Calculated properties

Calculations on Sn3NO4F3 (R3) with DFT-LDA (remark: doubtful) yield a harmonic average of the effective mass of holes over crystal directions of 3.890 m0.

With PET-OMAD-S (machine-learned potential), we obtain for NbCuSn (P63/mmc) a ΔE<sub>f</sub> of -0.05 eV atom⁻¹.